DFT results

## gas-phase dissociative ionization e⁻ + SnH2Et → SnH2⁺ (as loosely held pieces) + C2H5 + 2 e⁻
PBE0-D3(BJ)//ωB97X-D3(BJ) results
remark: not checked against measurements
thermodynamic energy threshold E_thr at 0 K: 9.31 eV

## the La adatom on Si-terminated ThSi2-type LaSi2(112), ideal cut, lowest-energy termination
DFT (PBEsol) results
remark: the same calculation in r2SCAN missed its lab check on pure metals' adatoms; this ideal face wouldn't be stable in equilibrium
migration barrier perpendicular to [1̄10]: 1.14 eV
sum of formation and migration energies for diffusion across [1̄10], stoichiometric composition at 300 °C: 4.28 eV

## silylation channel of the gas-phase Ta(CH₃)₃Cl₂ + SiH₄ reaction leading to Ta(SiH₃)(CH₃)₃Cl + HCl
ωB97M-V//ωB97X-D3(BJ) results
κ_Eckart (highest TS, 100 °C): 1
κ_Eckart (highest TS, 200 °C): 1
κ_Eckart (highest TS, 300 °C): 1
κ_Eckart (highest TS, 400 °C): 1

## oxygen vacancy (V_O) in amorphous indium gallium zinc oxide with In:Ga:Zn = 10:1:1, site-averaged, Fermi level at the conduction band minimum (n-type limit), ½O₂ reference
DD-PBE0 results
remark: a learned potential made the glass; not checked against measurements
charged-state formation energy (q = +2): 2.79 eV